Simulation summary

At the r2SCAN on r2SCAN+rVV10 geometries level, an O atom (bonded to 2 Si of the surface) of reacted H2O2 (split into H2O (with no bond to the surface) and O (on Si)) on CH3–Si(111) with 100% coverage of the atop sites (coverage 0.87 × 10¹⁴ cm⁻²) (remark: other products may be lower) shows a Bader charge of O (ground state) of -1.65 e, a Bader charge of O (with the core hole, counting its charge) of -0.98 e and an adsorbate's gain of Bader electrons with the core hole (which overstates the charge transfer) of 0.32.
According to r2SCAN on r2SCAN+rVV10 geometries, a surface O atom (bonded to H and Hf; accepting an H bond from O, donating an H bond to O; 1.5 Å below the surface's top heavy atom; one of 2 alike) of OH-terminated amorphous HfO2 (6.7 OH nm⁻²) (remark: one small patch, and a learned potential made the glass) has a Bader charge of O (ground state) of -1.32 e, a Bader charge of O (with the core hole, counting its charge) of -0.79 e and a range of the initial-state O 1s shifts over the like atoms (highest less lowest) of 0.22 eV.
At the r2SCAN on r2SCAN+rVV10 geometries level, an O atom (bonded to C and Ti, and to Si of the surface) of intact adsorbed Ti(OMe)4 on amorphous SiO2 with 4.1 OH per nm² (coverage 0.69 per nm²) (remark: one small patch, and a learned potential made the glass; the surface is metastable, as it has a lower form) shows a Bader charge of O (ground state) of -1.36 e, a Bader charge of O (with the core hole, counting its charge) of -0.79 e and an adsorbate's gain of Bader electrons with the core hole (which overstates the charge transfer) of 0.14.
At the r2SCAN on r2SCAN+rVV10 geometries level, a surface O atom (bonded to H and 2 Zn; accepting an H bond from O, donating an H bond to S; 0.7 Å below the adsorbate-free surface's top heavy atom) beside reacted H2S (split into SH (on Zn) and H (on O)) on OH-terminated amorphous InGaZnO4 (6.9 OH nm⁻²) (coverage 0.86 × 10¹⁴ cm⁻²) (remark: one small patch, and a learned potential made the glass; the surface is metastable, as it has a lower form; other products may be lower) shows a Bader charge of O (ground state) of -1.34 e and a Bader charge of O (with the core hole, counting its charge) of -0.86 e.